DFT results

When Tl2CrFI3 (Immm) is calculated with r2SCAN, the average volume per atom is 32 Å^3/atom.
We ran MACE-MPA-0+D3(BJ) (machine-learned potential) on Au substituting for Te (6-fold site) in Te4O9 (R-3) (1 in 8) and found that its ΔE_sub is 6.0 eV.
We ran PBEsol on the Ga_{Al} defect (next to 3 Ni and 3 Pd) in Zr2PdNi3Al2 (P3m1) (1 of 8 replaced) and found that its ΔE_sub is 0.2 eV.
When the v_{Te}^{×} defect in Rb5NaO2Te (P4/mmm) (36-site supercell, all Δμ = 0 relative to the elemental phases) is calculated with r2SCAN, the formation energy is 3.9 eV.
We ran HSE06 on the v_{Ta}^{×} defect (site 2 of 3) in Ta6Nb2CN3 (P2/m) (supercell of 24 atoms) and found that its near-Fermi-level density of states (DOS, window half-width ≈ 0.4 eV) is 0.329 states/eV per atom.
When a neutral Mo-on-Ta antisite in TaNbMo4P6 (P-6m2) (48-atom cell) is calculated with SOGGA, the near-Fermi-level density of states (DOS, window half-width ≈ 0.4 eV) is 0.437 states/eV per atom.
When Co4NiAl5(110) surface (P4/mmm) (6.0 Å slab) is calculated with SG4, the calculated VBM–CBM gap is 0.0 eV.
We ran HSE06 on a (100) film of AgAlO2 (about 11 Å thick, with Cu for the outermost Ag) and found that its VBM depth below vacuum is 5.5 eV.
We ran LDA on Sr2Sb(100) surface (I4/mmm) (4.9 Å slab) (remark: doubtful: the gap is so narrow that the bands may be crossed or inverted) and found that its calculated E_g^dir is 0.349 eV.
We ran MACE-MPA-0 (machine-learned potential) on Ti8C2N(001) surface (C2/m) (9.0 Å slab) and found that its surface energy is 1.9 J/m2.
We ran r2SCAN+rVV10 on the Sc_{Se} defect in beta-indium(II) selenide (1 of 16 replaced) (remark: doubtful) and found that its cell spin magnetic moment is 0.334 Bohr magnetons and its largest atomic spin magnetic moment is 0.232 Bohr magnetons.
When Ta2Pd (P4/nmm) is calculated with PET-MAD-S 1.6 (machine-learned potential), the bulk modulus is 165 GPa.
In experiments on SiO2 (amorphous, fused silica), the mean surface energy is 0.3 J/m² (approximate, solid-vapour). When the (001) surface of silicon(IV) oxide (SiO2) (P2_1/c) (12.3 Å slab) is calculated with MS0 (remark: doubtful: it includes the strain energy of another functional's geometry), the surface energy is 0.7 J/m2.
When the v_{Se}^{×} defect (site 1 of 5) in NbW3Se5Te3 (Cm) (24-site supercell, all Δμ = 0 relative to the elemental phases) is calculated with r2SCAN-L (remark: doubtful: it includes the strain energy of another functional's geometry), the formation energy is 3.1 eV.
When the Hf_{Ir}^{×} defect (12-fold site) in HfIr6Si4 (P-6m2) (33-site supercell, all Δμ = 0 relative to the elemental phases) is calculated with PET-OMat-S (machine-learned potential), the formation energy is 1.6 eV.
When Ta2W4GaB7 (C2) is calculated with PET-OMAD-S (machine-learned potential), the bulk modulus is 275 GPa.
When Sc6FeRu8Sn3 (Cm) (close dopant pair) is calculated with r2SCAN+rVV10, the near-Fermi-level density of states (DOS, window half-width ≈ 0.4 eV) is 0.584 states/eV per atom, the electron spin polarization in an energy window around E_F is -7.32 %, the cell spin magnetic moment is 4.881 Bohr magnetons and the largest atomic spin magnetic moment is 2.858 Bohr magnetons.
When the (010) surface of La3Ga2Ge4 (C2/m) (8.5 Å film) is calculated with HISS, the near-Fermi-level density of states (DOS, window half-width ≈ 0.2 eV) is 0.292 states/eV per atom.
When Ta2Mo (P-3m1) is calculated with LDA, the near-Fermi-level density of states (DOS, window half-width ≈ 0.2 eV) is 0.978 states/eV per atom.
We ran r2SCAN on Mn8FeNi3As4 (P-43m) and found that its near-Fermi-level density of states (DOS, window half-width ≈ 0.4 eV) is 0.417 states/eV per atom, its electron spin polarization in an energy window around E_F is 49.79 % and its largest atomic spin magnetic moment is 3.224 Bohr magnetons.
Experiment gives undoped Cu2ZnGeS4 (stannite, I-42m) a band gap of 2.25 eV (300 K, direct). When the Re_{Zn} defect in stannite-type CZGeS (1 of 5 replaced) is calculated with HISS (remark: doubtful: the cell isn't fully relaxed), the calculated width of the largest electronic gap close to E_F is 0.865 eV, the calculated energy gap between occupied and unoccupied states is 0.865 eV, the cell spin magnetic moment is 1 Bohr magnetons and the largest atomic spin magnetic moment is 0.435 Bohr magnetons.
We ran r2SCAN on the (11-20) surface of calcium nitride bromide (Ca2NBr) (R-3m) (5.5 Å slab) and found that its ⟨d_NN⟩ is 2.475 Å, its film thickness measured between the outermost atomic centers is 4.328 Å and its closest atom–atom distance is 2.199 Å.
We ran r2SCAN+SOC on HfRuSb(110) surface (F-43m) (8.8 Å slab) and found that its surface energy is 1.6 J/m2.
When MgZn2S3(010) surface (Imm2) (5.8 Å slab) is calculated with PBEsol, the EA is 4.0 eV.